Calculated properties

Crystal & Space group & Case & Method & Remark & Result \\
\hline
unsupported 6-cation-layer (001) slab cleaved from ferroelectric o-ZrO$_2$ (Pca21) & - & c-axis polarization, (1×2) surface cell, passivated with 2 OH⁻ at the positive polar face and 2 H⁺ at the negative polar face, 1 Al on Zr sites plus 1 F on O sites in a 53 Å² cell, dopants in the top cation layer at the positive polar face & r2SCAN on r2SCAN+rVV10 geometries & the same calculation in r2SCAN+rVV10 missed its lab check; includes a rearrangement of a face with the dopants in the middle & dopant site energy relative to the mid-film position (negative = more stable) -0.919 eV per Al \\
a-Ga-Zn-O (cation ratio Ga:Zn = 1:1) & - & Ga atom (neighbours O at 1.84, 1.84 and 1.87 Å; nearest metal Ga at 3.02 Å; 2.84 Å from the defect) with the most spin in its sphere at an O vacancy holding one H (charge 0; as H on metal; the missing O was bonded to 2 Ga and 2 Zn; nearest metals Zn at 1.8 Å, Ga at 2.1 Å, Zn at 2.6 Å, Ga at 2.8 Å and Zn at 3.1 Å) & r²SCAN & a learned potential made the glass; it may ionize in a larger cell; this form is never the stable one in HSE06 & spin-up minus spin-down s-electron count in the atomic PAW sphere 0.121 electrons; α minus β p-electron population in the atom's PAW sphere 0.085 electrons; net spin of d character in the atom's projector augmented-wave sphere 0.002 electrons \\
non-crystalline InGaZnO$_4$ & - & In atom (with a share of the trapped electrons; neighbours O at 2.15, 2.15, 2.22, 2.23 and 2.50 Å; nearest metal In at 2.98 Å; 2.0 Å from the defect) at an O vacancy with one H 4.1 Å away (charge -1; as H on metal; the missing O was bonded to 2 Ga and 1 Zn; the metals nearest to the vacant site are In at 2.0 Å, In at 2.1 Å, In at 2.4 Å, Ga at 2.8 Å and Ga at 3.5 Å) & HSE06 ΔSCF on r2SCAN geometries & not checked against measurements; a learned potential made the glass; it may ionize in a larger cell; metals trap two of the electrons, and in HSE06 such forms are almost never as stable as charge +1; without the cell's charged background, about 0.2 eV higher per unit of positive charge & In 3d BE shift vs. mean In BE of the defect-free film -0.50 eV \\
GaAlAs$_2$ in the P-4m2 structure with 6.25% substitution of Ga by Cd (6.8×10²⁰ cm⁻³) & - & neutral dopants arranged periodically in an ordered alloy, cell fixed to the undoped r2SCAN cell & r²SCAN & not checked against measurements & mean lattice strain Δa/a on cell relaxation 0.209 %; eigenstrain along the c axis 0.249 %; in-plane lattice strain (⊥ c) on relaxing the cell 0.189 %; Δa/a per unit doping concentration 3.06 Å³; calculated lattice-strain component of ΔE$_g$ upon doping -0.021 eV \\
Li interstitial in a-MoN & - & initial guess: largest voids, structure relaxed, mean across sites & r²SCAN & not checked against measurements; a learned potential made the glass; the glass settled further at some sites & formation energy in the Li-rich limit (bulk Li reference) -0.93 eV \\
Si2N2O & Cmc21 & C on N's site next to P on Si's site, charge -1, spin 1/2, about C1 symmetry, nucleus: N with 2 Si at 1.68 to 1.70 Å and 1 P at 1.86 Å, 1.86 Å from the atom with the most spin & DD-PBE0 on HSE06 geometries & this charge is never the stable one & ¹⁴N Fermi contact hyperfine constant 82.6 MHz; nitrogen-14 anisotropic hyperfine parameter (A∥ − a)/2 8.93 MHz; C$_Q$(¹⁴N) -2.36 MHz; net unpaired spin inside the atomic Voronoi polyhedron 0.199 electrons \\
fluorinated α-phase Al$_2$O$_3$(0001) with 10.2 F per square nanometre & - & reaction Al* + 3 F* + CH3SH(g) → Al vacancy + AlF2(SCH3)(g) + HF(g) at a top Al atom (originally bonded to 3 F and 3 O), with surface reconstruction, 1.37 nm² surface cell & RPBE//r2SCAN+rVV10 & r2SCAN+rVV10 missed its lab check on which materials etch; the surface has many rebuilt forms, and lower ones may exist & overall reaction energy per atom removed 3.45 eV \\
conversion of surface-bound CH$_3$OH to surface-bound CH$_2$OH and one H adatom on Ru(0001) with acac preadsorbed at an areal density of 2.5 nm⁻² & - & 1.59 nm² cell, acac: acetylacetonate & rev-vdW-DF2 & this method missed its lab check on clean surfaces' barriers; the barrier may be too high, as the path starts above the reactants' lowest state & energy barrier for the surface reaction from the adsorbed initial state 1.16 eV; reverse activation barrier from the separately adsorbed products 1.24 eV; transition-state energy relative to the gas-phase reactant 0.32 eV \\
the aqueous conversion of [Co(NH3)3(H2O)3]²⁺ (octahedral, quartet) to [Co(NH3)3(H2O)3]²⁺ (octahedral, doublet) & - & - & ωB97M-V/SMD//B3LYP-D4 with 12 explicit outer waters and a learned potential's vibrations & not checked against measurements; unsure by about 10 kJ/mol & Gibbs energy change under standard-state conditions at 25 °C 35.0 kJ mol⁻¹ \\
HfO2 & Pca21 & Ta on Hf's site next to Zr on Hf's site, charge 0, spin 1/2, about C1 symmetry, nucleus: Hf with 7 O at 2.04 to 2.25 Å, 3.52 Å from the atom with the most spin & r2SCAN on HSE06 geometries & the electron may be partly the host's own & net unpaired spin inside the atomic Voronoi polyhedron 0.003 electrons \\
TaN & P-62m & ε-phase structure, in tension along [2-1-10], other stresses relaxed & r²SCAN & - & minimum phonon frequency over q-points commensurate with a small supercell at a tensile strain of 17.5% (excluding acoustic modes at Γ, imaginary given as negative) 2.30 THz \\
(101) face of α-cristobalite (SiO$_2$) bearing 4.9 single silanols (≡Si–OH) per square nanometre & - & reaction O-SiH2(NHtBu)* + MeOH → O-SiH2(OMe)* + tBuNH2 (co-reactant's ligand exchange; following O-H* + SiH2(NHtBu)2 → O-SiH2(NHtBu)* + tBuNH2; the grafted Si is bonded to one O of the surface), cell area 1.63 nm² & r2SCAN+rVV10 & - & new Si-O bond length in the product 1.67 angstrom; new H-O bond length in the product 0.97 angstrom \\